Calculated properties

wurtzite GaN with Sr on 8.33% of the cation sites and Zr on 8.33% of the cation sites, stress-free, one quasi-random Ga40Sr4Zr4N48 cell, uniform polarization reversal through the layered hexagonal structure
functional: HSE06 on r²SCAN+rVV10 geometries
computed E_g (at the transition state): 2.21 eV

Hf/C co-substituted wurtzite AlN (4.17% of cation sites Hf, 4.17% of anion sites C), zero pressure, one Al₄₆Hf₂C₂N₄₆ SQS
functional: HSE06
remark: this method missed its lab check
computed E_g (counting any defect levels): 4.79 eV

skutterudite iridium triphosphide
functional: RPBE//rev-vdW-DF2
remark: on a k-mesh that can miss the band edges
computed E_g: 0.18 eV

Al-substituted Pbca HfO₂ (antipolar orthorhombic), Al/(all cations) = 6.25%, compensating O vacancy site fraction = 1.56%, epitaxially strained to the (111) plane of the polar phase at -3% biaxial strain, in its own lowest-energy orientation, single Hf₃₀Al₂O₆₃ SQS
functional: HSE06 on r²SCAN+rVV10 geometries
remark: not checked against measurements
computed E_g (counting any defect levels): 5.11 eV

Pca2₁ ZrO₂ with Ca on 3.12% and Ta on 6.25% of the cation sites, zero pressure, one Zr₂₉Ta₂CaO₆₄ SQS
functional: HSE06
remark: not checked against measurements
computed E_g (counting any defect levels): 5.28 eV

Al-substituted polar orthorhombic HfO₂ with Al on 12.5% of cation sites and 3.12% of the O sites vacant to compensate it, (111) film, equibiaxial strain -2%, one SQS realization, cell contents Hf₂₈Al₄O₆₂
functional: r²SCAN
remark: not checked against measurements; a more distorted form of the stress-free polar phase is lower
computed E_g (counting any defect levels): 4.37 eV

P21/c monoclinic phase of HfO₂ with C dopants occupying 12.5% of cation sites, zero pressure, one Hf₂₈C₄O₆₄ SQS
functional: LDA
remark: not checked against measurements
computed E_g (counting any defect levels): 3.61 eV

coherent rutile TiO₂/HfO₂ multilayer with periodic (001) stacking, layers 3 and 3 cation planes thick, respectively, unstressed cell, space group Pm
functional: HSE06 on r²SCAN+rVV10 geometries
remark: not checked against measurements; functionals give different space groups
computed E_g: 3.88 eV

wurtzite ZnO with Sc on 4.17% of the cation sites and compensating vacancies on 2.08% of the cation sites, stress-free, one quasi-random Zn45Sc2O48 cell, uniform polarization reversal through the layered hexagonal structure
functional: HSE06 on r²SCAN+rVV10 geometries
computed E_g (at the transition state): 2.77 eV

h-BN-like GaN with 18.8% Zr and 6.25% compensating vacancies on the cation sublattice, constrained to be planar, zero pressure, one Ga₃₆Zr₉N₄₈ SQS
functional: HSE06 on r²SCAN+rVV10 geometries
remark: this method missed its lab check
computed E_g (counting any defect levels): 2.73 eV

indium-doped wurtzite GaN (25% of cation sites), zero pressure, one Ga₃₆In₁₂N₄₈ SQS
functional: r²SCAN+rVV10
remark: the same calculation in HSE06 missed its lab check
computed E_g (counting any defect levels): 1.54 eV

monoclinic (P21/c) HfO2 with Ba on 3.12% of the cation sites and compensating vacancies on 1.56% of the O sites, clamped to the polar phase's (001) plane at +1% biaxial strain, in its own lowest orientation, one quasi-random Hf31BaO63 cell
functional: r²SCAN
remark: not checked against measurements
computed E_g (counting any defect levels): 4.59 eV